Computed values

- MgF2 surface with (110) orientation, ligand transfer F* + Al(CH3)3 → CH3* + AlF(CH3)2, which hands CH3 to a top Mg atom (originally bonded to 5 F; already with 1 CH3 in place of as many F), surface area of 1.58 nm² per cell: rev-vdW-DF2//r2SCAN+rVV10 (remark: not checked against measurements; a state may be metastable) reaction energy ΔE = E(separated products) − E(separated reactants), lowest-energy surface structure found 1.46 eV
- reaction Ni(tmeda)Cl2(g) + 2 Zn(C2H5)2(g) → Ni(s) + 2 Zn(C2H5)Cl(g) + 3/2 C2H4(g) + 1/2 C2H6(g) + 2 C2H2(g) + 2 HCN(g) + 11/2 H2(g), tmeda: tetramethylethylenediamine: r2SCAN+rVV10//rev-vdW-DF2 (remark: this method missed its lab check, putting depositions too far uphill) reaction energy (electronic) 10.87 eV, free energy of reaction, ΔGr, at 200 °C and a partial pressure of 1 bar for each gas 1.83 eV, free energy of reaction, ΔGr, at 300 °C and a partial pressure of 1 bar for each gas 0.29 eV, free energy of reaction, ΔGr, at 400 °C and a partial pressure of 1 bar for each gas -1.25 eV
- Ga vacancy with added 2 H near the interface of amorphous Al2O3 on amorphous InGaZnO4, 2.2 Å into the a-InGaZnO4 from interface 1: HSE (remark: one site in one model; an unsure charge correction; the passivant doesn't stay bonded at the defect; includes a wider rearrangement of the stack; not checked against measurements) −ΔE for the capture of 2 free H atoms, with q = -1 before and after capture 8.75 eV, binding energy of 2 H relative to free atoms (positive = bound), with the Fermi level at the conduction band minimum of amorphous InGaZnO4 7.33 eV
- F_S defect in freestanding single-layer 2H-WS2 at −2% biaxial strain: HSE (remark: such sites, shapes and spins missed their lab check) net spin polarization N_↑ − N_↓ in the -1 charge state 0.0 μ_B, nearest-neighbour F–W distance in charge state -1 2.19 Å, Bader (QTAIM) charge of the F atom, q = -1 -0.75 e
- AlAs (F-43m), pulled along [111] under a steady isostatic pressure of 4 GPa, otherwise free to deform, stress and strain zeroed after pressurization: r²SCAN volume change at 1% tensile strain 0.6 %, volume change at 2.5% tensile strain 1.4 %, volume change at 5% tensile strain 2.8 %, volume change at 7.5% tensile strain 4.4 %, volume change at 10% tensile strain 6.0 %, volume change at 12.5% tensile strain 7.8 %
- N_O near the a-HfO2/a-In3GaZn2O8 interface, mixed Ga/Hf/Zn coordination (1/1/1), 0.5 Å inside a-In3GaZn2O8 from interface 1: TASK (remark: one site in one model; includes a wider rearrangement of the stack; the same calculation in HSE06 missed its lab check) effective correlation energy U_eff at charge state 0 0.92 eV
- single Sr atom on freestanding h-BN monolayer with a 21.8° tilt grain boundary of pentagon-heptagon (5-7) pairs containing N-N bonds, adsorption site on approach from below: r2SCAN+rVV10 Bader charge on the Sr atom 1.53 e, Hirshfeld moment on Sr 0.00 μ_B, total magnetic moment 0.0 μ_B, nearest-neighbour Sr–N distance 2.26 Å, nearest-neighbour Sr–B distance 2.87 Å
- Si(100)-(2×1), with one F on each dimer atom, one impact of a neutral 25 eV Ne atom, incident along the normal, aimed at a point 0.1 Å from the highest Si atom, on a line that passes 0.59 Å from F 1.5 Å above the top and 0.10 Å from Si at the top, slab at 0 K, depths below the host's highest atom, negative above it: r2SCAN molecular dynamics (remark: one trajectory, not a mean) kinetic energy of the projectile at t = 32.2 fs 3.86 eV, kinetic energy of the projectile at t = 48 fs 1.26 eV, kinetic energy of the projectile at t = 81 fs 1.57 eV, kinetic energy of the projectile at t = 97.9 fs 1.18 eV, kinetic energy of the projectile at t = 119.4 fs 1.08 eV, kinetic energy of the projectile at t = 158.4 fs 1.19 eV
- a bilayer of SnSSe (Se-Sn-S from the bottom) on SnSe2 sliding from AbC AcB to AbC BaC stacking, sites lettered from the bottom, anions in capitals, strained to a common lattice: rev-vdW-DF2 (remark: not checked against measurements; sensitive to the choice of valence shells) interlayer binding energy in AbC AcB stacking 18.74 meV Å⁻², sliding energy barrier from AbC AcB stacking 27.09 meV per unit cell, ΔEb/A for sliding out of AbC AcB stacking 2.170 meV Å⁻², sliding energy barrier from AbC BaC stacking 19.68 meV per unit cell, maximum lateral shear stress between the layers, starting from AbC AcB stacking 469 MPa
- gaseous FeF, name: iron monofluoride: G0W0@ωB97X-D3(BJ)//ωB97X-D3(BJ) (remark: not checked against measurements; a ground state's spin is unsure) binding energy of occupied level 1 counted down from the HOMO, degenerate levels counted once 8.2 eV, binding energy of occupied level 2 counted down from the HOMO, degenerate levels counted once 10.3 eV, binding energy of occupied level 3 counted down from the HOMO, degenerate levels counted once 13.0 eV, binding energy of occupied level 4 counted down from the HOMO, degenerate levels counted once 13.3 eV, binding energy of occupied level 5 counted down from the HOMO, degenerate levels counted once 13.5 eV, binding energy of occupied level 6 counted down from the HOMO, degenerate levels counted once 14.3 eV
- Cl on N's site beside Cl on N's site in free-standing monolayer h-BN: dielectric-dependent range-separated hybrid r2SCAN (remark: the same atoms are lower as another defect; an unsure charge correction; such values missed their lab check) transition level ε(1+/2+) measured from the VBM 0.81 eV, Fermi-level position of the +2/+1 charge-state transition, with the vacuum level as zero -7.04 eV
- HCl adsorbed on Cl-precovered (5.2 nm⁻²) Si-terminated NiSi2(111), in-plane cell area 1.15 nm²: rev-vdW-DF2 adsorbate net charge from Bader charge analysis 0.03 e, ΔΦ (after minus before adsorption) -0.07 eV, harmonic ν_max of the adsorbate 2572 cm⁻¹
- H/NiAl(100) (Al-terminated surface), least tightly bound of 7 adsorbed H per cell (10.6 per nm²), on its energetically most favorable site, with the others kept on the surface: rev-vdW-DF2 lowest of three vibrational eigenfrequencies with only the H atom free to move 366 cm⁻¹, middle of the three vibrational frequencies of H (host atoms fixed) 456 cm⁻¹, H local vibrational mode (LVM) frequency, highest of three, host frozen 1780 cm⁻¹
- w-ZnO:Cd with Cd at 25% of cation sites, (0001) film, εxx = εyy = +1%, single SQS cell (Zn36Cd12O48), lowest unconstrained switching pathway found, 48 f.u. switched: GGA-PBEsol (remark: not checked against measurements) ΔEsw (switching barrier) 48.0 meV per formula unit
- aqueous [Hf(C7H4O3)(H2O)6]²⁺, square antiprismatic, singlet, ligand bound by 1 carboxyl O and 1 phenolic O; ligand, in any protonation state: salicylate: ωB97M-V/SMD//B3LYP-D4 with no outer waters E_HOMO -8.657 eV, E(LUMO) (may correspond to a diffuse state) 0.335 eV, implicit solvation energy -1040.9 kJ/mol, dipole moment in the center-of-mass frame 27.63 D
- monoclinic HfO2 (P2_1/c), Zr substituting for Hf adjacent to Nb substituting for Hf, charge -1, spin 1, about C1 symmetry, nucleus: Zr with 7 O at 1.99 to 2.28 Å, part of the defect, 3.92 Å from the atom with the most spin: PBEsol on HSE06 geometries spin-up minus spin-down electron count in the atom's Voronoi cell 0.039 electrons
- the aqueous cleavage of the Si-N bond of Si(NHSiH3)(OH)2-NHSiH3 (a cluster model of silicon nitride) by F⁻ with NH4⁺, 3 further explicit waters, etchant at 1 mol/L, its parts already together, associative path: r2SCAN-D4/SMD//B3LYP-D4 (remark: this method missed its lab check; the change with temperature is unreliable; ωB97M-V's Si-N barriers are far below those from measured etch rates) log10 of the per-bond transition state theory rate in s⁻¹ at 80 °C with 1 M preformed etchant complex 5.1
- aqueous cleavage of the Si-O bond of Si(OH)3-OB(OH)3⁻ (a cluster model of borosilicate glass) by HF with H3PO4, 3 extra explicit H2O, [preassociated etchant] = 1 M, associative mechanism: ωB97M-V/C-PCM//B3LYP-D4 (remark: this method missed its lab check) Gibbs free energy of association of the separated reactants into the reactant complex at 25 °C -40.7 kJ/mol, ΔG of TS1 for Si-F bond formation at 25 °C with respect to the separate reactants 17.1 kJ/mol, free energy of intermediate 1 (adduct) at 25 °C with respect to the separated reactants -6.6 kJ/mol, Gibbs free energy change from the separated reactants to the second intermediate, an adduct, at 25 °C -11.3 kJ/mol, relative Gibbs energy of TS3 (Si-O scission, 25 °C, separated reactants = 0) -7.8 kJ/mol, product-complex free energy at 25 °C, referenced to the free reactants -30.0 kJ/mol
- Ni in place of one Ti atom 4.6 Å below the Si/Ti-terminated C54-TiSi2(131) surface, axes a < b < c: r2SCAN+rVV10 on rescaled rev-vdW-DF2 geometries (remark: the same calculation in rev-vdW-DF2 missed its lab check on pure metals) energy change on replacing one Ti with Ni (solid Ti and ferromagnetic solid Ni reservoirs) 1.95 eV
- isolated system of one neutral tantalum atom and one neutral mercury atom, lowest-lying state found, rV(r)/(Z_1Z_2) in atomic units: scalar-relativistic r2SCAN (remark: not checked against measurements; lacks spin-orbit coupling, which matters here) screening function of the repulsive pair potential at 2 Å 0.000102, screening function of the repulsive pair potential at 2.2 Å 3.81e-05, screening function of the repulsive pair potential at 2.4 Å 6.99e-06, screening function of the repulsive pair potential at 2.6 Å -6.08e-06, screening function of the repulsive pair potential at 2.8 Å -1.19e-05
- single layer of SnS-type GeS, at +1% biaxial strain, in a form that is relaxed from a start with the two planes slid opposite ways, and the metals close together between the chalcogens, on the polar form's lattice: r²SCAN (remark: not checked against measurements) energy relative to the polar phase 64.49 meV per 4-atom cell
- SiO2(101) (α-cristobalite, 4.9 single silanols/nm²), gain peak (mostly the antisymmetric N-C stretch of CH3 bonded to N) in the infrared difference spectrum (after less before, reacting groups only, field normal to the surface, 20 cm-1 line width) of the step Hf-O-H* + Zr(NMe2)4 → Hf-O-Zr(NMe2)3* + HNMe2 (earlier: HfCl4 binds at O-H and loses Cl as HCl, then H2O replaces the grafted group's Cl with OH, releasing HCl (three times)), in-plane cell area of 1.6 nm²: r2SCAN+rVV10 (remark: not checked against measurements; the product may have lower forms) gain in integrated IR intensity per cell, taken as that of one line of matching height 16 km/mol
- sphalerite-structure GaN:(Li,Zr) with 8.33 at.% Li and 16.7 at.% Zr relative to all cations, zero external stress, random alloy modelled by one Ga36Zr8Li4N48 SQS: r2SCAN+rVV10 average effective coordination number of Ga 3.9, mean interatomic distance from Ga to its bonded neighbors 1.951 Å, average effective coordination number of Li 3.7, mean interatomic distance from Li to its bonded neighbors 2.046 Å, average effective coordination number of Zr 3.9, mean interatomic distance from Zr to its bonded neighbors 2.057 Å
- Si0.5Ge0.5(100)-(2×1), with one H on each dimer atom, etch step (*Ge)(*Si)(*SiH)GeH + H2O(g) → (*Ge)(*SiH)GeH(OH) + *SiH (H2O breaking the Ge-Si back bond), at the Ge that starts bonded to H at 1.54, Si at 2.40, Si at 2.46 and Ge at 2.44 Å, whose 2.40 Å bond breaks, 1.22 nm² cell: rev-vdW-DF2//r2SCAN+rVV10 (remark: not checked against measurements; one random arrangement of the alloy) initial-state adsorption energy Ead (negative for binding) -0.22 eV, energy of the product state with respect to the non-interacting reactants 0.59 eV
- amorphous Ta2O5 surface bearing 4.7 OH groups per nm², reaction O-Zr(NMe2)3* + H2O → O-Zr(NMe2)2(OH)* + HNMe2 (co-reactant's ligand exchange; following O-H* + Zr(NMe2)4 → O-Zr(NMe2)3* + HNMe2; the grafted Zr is bonded to two O and one OH of the surface), A = 1.27 nm² per surface cell: transition-state theory on RPBE//r2SCAN+rVV10 (remark: r2SCAN+rVV10 missed its lab check on barriers; a higher saddle may lie on the way; one patch of a glass that a learned potential made; the reference surface relaxed to a lower form; the starting fragment isn't quite the equation's) log₁₀ of the rate of crossing the barrier from the gas, per free site, in s⁻¹, at p = 1 Torr and T = 100 °C -5.0, log₁₀ of the rate of crossing the barrier from the gas, per free site, in s⁻¹, at p = 1 Torr and T = 200 °C -3.4, log₁₀ of the rate of crossing the barrier from the gas, per free site, in s⁻¹, at p = 1 Torr and T = 300 °C -2.4, log₁₀ of the rate of crossing the barrier from the gas, per free site, in s⁻¹, at p = 1 Torr and T = 400 °C -1.7, log10 k (s⁻¹) for barrier crossing from the adsorbed state, 100 °C -0.3, log10 k (s⁻¹) for barrier crossing from the adsorbed state, 200 °C 2.4
- amorphous InGaZnO_x (In/Ga/Zn molar ratio 2/1/3), O atom (bonded to 2 In and 2 Zn; 3.07 Å from the defect) at an O vacancy with one H 3.7 Å away (charge +1; as H on metal; the missing O was bonded to 3 In and 2 Zn; the metals nearest to the vacant site are Zn at 2.2 Å, In at 2.2 Å, In at 2.3 Å, In at 2.5 Å and Zn at 2.5 Å): r²SCAN (remark: such values missed their lab check; a learned potential made the glass) C_Q(¹⁷O) -2.70 MHz, quadrupolar asymmetry 0.57
- hexagonal GaN, Re substituting for Ga, charge +2, spin 1, about C3v symmetry, nucleus: Ga with 4 N at 1.92 to 2.02 Å, 3.25 Å from the atom with the most spin, mean of 6 alike: r2SCAN on HSE06 geometries ⁶⁹Ga nuclear quadrupole coupling eQV_zz/h 27.5 MHz, spin-up minus spin-down electron count in the atom's Voronoi cell 0.015 electrons
- wurtzite AlN (P6_3mc), Tc substituting for Al, net magnetization 2 μB (q = +2), 1 μB (q = +1): HSE transition level ε(1+/2+) measured from the VBM 1.86 eV, transition level ε(1+/2+) measured down from the CBM 3.74 eV
- zinc-blende AlN doped with 6.25% Ca on the cation sublattice and compensated by 2.08% vacancies on the N sublattice, zero external stress, random alloy modelled by one Al45Ca3N47 SQS: DFT-LDA (remark: not checked against measurements) lattice parameter a 4.389 Å
- vacancy on the Si site near the interface of the ZrO2/SiO2 layers on Si(001), SiO2/Si(001) interface 1 at the upper face of the Si, 1.7 Å deep in Si, site with Si coordination number 4: HISS (remark: one site in one model; a nearby site is lower; a lower state of another sort isn't counted; includes a wider rearrangement of the stack; not converged with the cell's size; the same calculation in HSE06 missed its lab check) effective correlation energy U_eff at charge state -1 0.69 eV
- Si dangling-bond defect backed by Ge, O and Si, one each, near the interface of HfO2/SiO2 on Si0.75Ge0.25(001) strained to Si, 0.6 Å into the Si0.75Ge0.25 from interface 1, the upper (001) face of Si0.75Ge0.25 against SiO2, total charge -1, reaction: Si-H + H in a bond of the channel → bare Si + H2: r2SCAN + harmonic transition-state theory (remark: one path at one site in one model; the bonds that change differ from those named; only one step of a longer route, starting from an intermediate; only H's modes are counted, with one too many at the saddle; no tunnelling; the same calculation in HSE06 missed its lab check) kH/kD for the forward reaction at 125 °C 2.5, kH/kD for the forward reaction at 400 °C 1.5, reverse H/D kinetic isotope effect at 125 °C 2.9, reverse H/D kinetic isotope effect at 400 °C 1.9
- Pt (Fm-3m), Mo replacing Pt at the coherent twin interface with (111) twin plane: r²SCAN Bader charge of Mo at the site nearest the fault plane 1.36 e, d_min(Mo–X) at the site nearest the fault plane, X = any neighboring atom 2.739 Å, Bader charge of Mo far from the fault 1.37 e, Mo nearest-neighbour distance far from the fault plane 2.734 Å, relaxation volume at a bulk-like site far from the fault plane -0.4 Å3